Computed values

| Compound | Space group | System | Method | Remark | Result |
|---|---|---|---|---|---|
| Ga4Se3S | - | neutral Se-on-Ga antisite (site 4 of 4) in a sheet, 32-atom cell | GGA-PBEsol | - | M$_{tot}$ per cell 1 μB; largest on-site spin moment 0.142 μB |
| F$_{4}$FeMg | Cmmm, no. 65 | - | HSEsol | - | largest on-site spin moment 3.754 μB |
| CaBe2Ge2 | P4/nmm | Ga substituting for Ge (4-fold site), 12.5% Ga | GGA-PBE | - | DOS within ~0.4 eV of E$_{F}$ 0.139 states/eV per atom |
| AlGaPSb (11$\bar{2}$0) | P3m1, no. 156 | 8.2 Å thick film | GGA-PBEsol | - | specific surface energy 0.5 J m-2 |
| CdMg$_{3}$O$_{6}$Zn$_{2}$ | Cm, no. 8 | neutral Zn vacancy (V$_{Zn}$) (site 1 of 2), supercell of 36 atoms | GGA-PBE | - | M$_{tot}$ per cell 1.999 μB; largest on-site spin moment 0.321 μB |
| Pb$_{2}$ZrTiO$_{6}$ (PZT 50/50) | Amm2, no. 38 | (010) slab, 16.1 Å thick film | LDA | doubtful: it includes the strain energy of another functional's geometry | specific surface energy 1.0 J m-2 |
| As$_{3}$Ga$_{3}$In$_{2}$Sb$_{2}$ | P1, no. 1 | Sb-site Si (Si$_{Sb}$) (next to 1 Ga and 3 In), substituted fraction x = 1/6 | SevenNet-l3i5 (machine-learned potential) | - | substitutional energy 0.4 eV |
| ordered WS$_{1.25}$Se$_{0.75}$ | P1, no. 1 | neutral W vacancy (V$_{W}$) (site 1 of 4), 24-site supercell, all Δμ = 0 relative to the elemental phases | PBE+D3(BJ) | - | energy of formation 5.2 eV |